[HSE06] TiZr2HfO8 (space group #21), +3% equibiaxial strain in (001), other strain components zero: computed smallest direct gap = 4.429 eV